With LDA (VWN), we obtain for the Y₄AgZn(101) surface in P4/mmm, no. 123 (10.2 Å film) a DOS within ~0.2 eV of EF of 1.441 states/eV per atom.
With r²SCAN, we obtain for neutral V_Ir (14-fold site) in Mg₂Ir₅AlB₂ in P4/mbm, no. 127 (40-atom cell, from the pure elements) a formation energy E_f of 2.05 eV.